At the RPBE on r2SCAN geometries level, Zn on C's site in W2C in P-31m (the lowest of the inequivalent sites, rich limits set by the pure elements or spontaneous vacancies, ignoring other compounds) (remark: not checked against measurements) shows a solution energy of Zn under W-rich conditions, relative to bulk Zn of 4.33 eV and a solution energy of Zn under C-rich conditions, relative to bulk Zn of 4.43 eV.